{"compound": "BaPbZr2O6", "space_group": "Pmm2, #25", "system": "(100) in-plane biaxial strain of -1.5%", "method": "DFT-PBEsol", "remark": "doubtful", "hole effective mass (harmonic mean over directions) [m₀]": 1.659}